We ran HISS on the oxygen-vacancy–hydrogen complex near the interface of o-Hf₀.₅Zr₀.₅O₂(100) grown on a-SiO₂ (within non-crystalline SiO₂, 5.7 Å from interface no. 1) (remark: one site in one model; a metastable level in HSE06; the passivant doesn't stay bonded at the defect; includes a wider rearrangement of the stack; its depth differs with its charge; the same calculation in HSE06 missed its lab check) and found that its E(+3/+2) − E_v, orthorhombic Hf₀.₅Zr₀.₅O₂ is 4.01 eV.